First-principles data

We ran rev-vdW-DF2 on an ordered monolayer of the phosphonic acid C6H7O3P (R-PO(OH)2 → RPO3* + H2, R = phenyl) on clean RuAl(110) (areal density 3.19 nm⁻², 2-molecule supercell) (remark: r2SCAN+rVV10's magnetism here may be an artefact; the molecules pull a cation off the surface, and may etch it) and found that its mean molecule–substrate bond count is 3.5 per molecule, its mean molecule–substrate oxygen–aluminum bond distance is 1.84 Å and its adsorbate–surface O–Ru bond length is 2.23 Å.
When an ordered monolayer of the sulfonic acid C6H6O3S (R-SO3H → RSO3* + ½ H2, R = phenyl) on clean platinum (111) surface (areal density 4.28 nm⁻², 2-molecule supercell) is calculated with rev-vdW-DF2 (remark: includes a rearrangement of the surface), the mean molecule–substrate bond count is 3 per molecule and the mean molecule–substrate oxygen–platinum bond distance is 2.29 Å.